DFT results

We ran r²SCAN+rVV10 on m-phase HfO$_2$ with P21/c symmetry (clamped to the polar phase's (101) plane at -1% biaxial strain, in its own lowest orientation) (remark: the monoclinic phase is strongly distorted) and found that its mean Born effective charge on Hf atoms is 5.25 e and its mean Born effective charge on O atoms is -2.62 e.